{"compound": "solid Bi(iPr)3", "system": "molecular crystal, space group Pc, 2 formula units per primitive cell", "method": "rev-vdW-DF2", "remark": "the crystal's vibrations may need more k-points", "lowest optical phonon frequency ω_opt(Γ) [1/cm]": 25}